Computed values

| compound | symmetry | case | method | E_form [eV per atom] | experiment |
|---|---|---|---|---|---|
| Nb4ReAl3 | I4/mcm | - | r2SCAN | -0.3 | - |
| lead zirconium molybdenum oxide Pb15Zr16MoO48 | P1 | - | r2SCAN | -2.7 | - |
| As2TeSe2 | C2/m | - | vdW-DF3-opt2 | -0.1 | - |
| Tl2Cu2Zr3S8 | C2/m | - | r2SCAN | -1.3 | - |
| La2Ti2SiO9 | C2/m | - | r2SCAN | -3.5 | - |
| scandium hafnium nitride ScHf4N4 | I4/m | - | PBEsol | -1.8 | - |
| lithium magnesium aluminum oxide LiMg14AlO16 | Pmmm | - | r2SCAN | -3.0 | - |
| Ti-Rh-Zn compound TiRh3Zn2 | P-3m1 | - | r²SCAN+rVV10 | -0.7 | - |
| strontium bismuth oxide Sr3Bi2O | Cmcm | - | r²SCAN+rVV10 | -1.7 | - |
| InP (indium(III) phosphide) | - | ISPIN = 1 | r2SCAN | -0.4 | InP (F-43m): formation enthalpy -0.46 eV/atom (298 K) |
| Cr15Ca16SeO48 | P-1 | - | r²SCAN+U | -2.6 | - |
| arsenopyrite iron sulfarsenide | - | - | r²SCANh | -0.2 | - |
| BiZr15O32 | P1 | - | PBE0 | -3.4 | - |
| tantalum tungsten selenide TaW7Se16 | P-6m2 | - | r²SCAN+rVV10 | -0.6 | - |
| In2TeO6 (indium tellurate) | P42/mnm | - | r2SCAN | -1.6 | - |
| In2ZnGeN4 | I-42m | - | HSE06+D3 | -0.1 | - |
| Cu2BaGeSe4 | P3121 | - | r²SCAN+rVV10 | -0.8 | - |
| hafnium rhodium silicide Hf3Rh4Si4 | Immm | - | r2SCAN | -1.0 | - |
| AgZn2O4B | P1 | - | r²SCAN+rVV10 | -1.6 | - |
| nickel aluminum oxide Ni2AlO4 | Fd-3m | - | r2SCAN | -1.9 | - |
| vanadium cobalt boride V3Co20B6 | Fm-3m | - | r2SCAN | -0.2 | - |
| yttrium thallium oxide Y6Tl3O2 | I4/mmm | - | r²SCAN+rVV10 | -1.5 | - |
| Nd-Fe-Ir compound Nd2Fe4Ir13 | R3m | - | r2SCAN | -0.3 | - |
| niobium nickel silicide Nb3NiSi3 | C2/m | - | r2SCAN | -0.7 | - |